| compound | symmetry | system | theory | remark | energy gain on moving from the preferred terrace site to the preferred step site (positive if more stable at the step) [eV] | change in step formation energy per unit length when Bi moves from a terrace site to a step site [meV/Å] | dilute-limit Boltzmann estimate of log10(best step site occupancy/best terrace site occupancy) at 25 °C | dilute-limit Boltzmann estimate of log10(best step site occupancy/best terrace site occupancy) at 200 °C | dilute-limit Boltzmann estimate of log10(best step site occupancy/best terrace site occupancy) at 400 °C |
|---|---|---|---|---|---|---|---|---|---|
| Cu | No. 225 | bismuth as a solute on the (111) face, (332) vicinal, no reconstruction, step B (close-packed, triangular microfacet), 11.7 Å terraces, 1 Bi/7.6 Å of step | r2SCAN+rVV10 on rescaled PBEsol geometries | this method missed its lab check; sensitive to the k-mesh | 0.50 | -65 | 8.4 | 5.3 | 3.7 |